Computed values

r2SCAN on HSE06 geometries predicts that the chlorine-tantalum pair (Cl_O–Ta_Zr) in monoclinic zirconium oxide (space group No. 14) (charge -1, spin 1/2, on the O site with 3 Zr at a mean 2.09 Å, about C1 symmetry, nucleus: Zr with 7 O at 2.07 to 2.30 Å, 3.39 Å from the atom with the most spin) (remark: hardly checked against measurements for such a metal; this charge is never the stable one; the isotropic part is numerically unsure by about 3 MHz; the isotropic part lacks core polarization; in a test radical the isotropic part was over 25% off the all-electron value) has a ⁹¹Zr Fermi contact term A_iso of -5.53 MHz.